Task: estimate the DFT-PBEsol result for V4NbSi3 [I4/mcm, tetragonal].
Answer: calculated band gap 0.00 eV

Task: estimate the rSCAN result for Hf2ZrTiS8 [I-42m].
Answer: calculated band gap 0.89 eV

Task: estimate the LAK result for WP [P-6m2, hexagonal].
Answer: calculated band gap 0.00 eV
Measurements on WP (B31, Pnma) find a band gap of 0 eV (a metal, no gap).

Q: What does optB88-vdW give for NaSb [P63/mmc, hexagonal] (starting model isostructural with NiAs)?
A: The calculated band gap is 0.00 eV.
Experimentally, NaSb (P21/c) has a band gap of 0.82 eV.